Computed values

r2SCAN+rVV10//rev-vdW-DF2 predicts that the surface step N2H4* + Cl* → NH2NH* + HCl* on the (110) face of molybdenum (remark: the same calculation in rev-vdW-DF2 missed its lab check; only an estimate, as no saddle converged) has an activation barrier from the separately adsorbed reactants of 2.22 eV.

RPBE//rev-vdW-DF2 predicts that cyclo[C(CHC)CHCHCHCHCH]* + O* → cyclo[C(CHC)CHCCHCHCH]* + OH* on Ru(0001) has an activation barrier from the separately adsorbed reactants of 1.86 eV.